Calculations on layered hexagonal phase of BeO with a zinc cation fraction of 25%, constrained to stay flat (stress-free, one quasi-random Be36Zn12O48 cell) with LDA (remark: not checked against measurements) yield an a-axis length of 2.837 Å and a c lattice parameter of 4.773 Å.
With HSE06 ΔSCF on r2SCAN+rVV10 geometries, we obtain for a surface Zn atom (bonded to 4 O; 2.6 Å below the adsorbate-free surface's top heavy atom) beside the adsorbed product of the step O-H* + O-ZrCl3* → (O)2ZrCl2* + HCl (earlier: ZrCl4 binds at O-H and loses Cl as HCl) on OH-terminated amorphous InGaZnO₄ (6.9 OH nm⁻²) (coverage 0.86 per nm²) (remark: its lab check passed, but had no case like this; one small patch, and a learned potential made the glass; the surface is metastable, as it has a lower form; the product may have lower forms) a zinc 2p3/2 core-electron binding energy shift (ΔCEBE) from the same level in the substrate of 0.19 eV.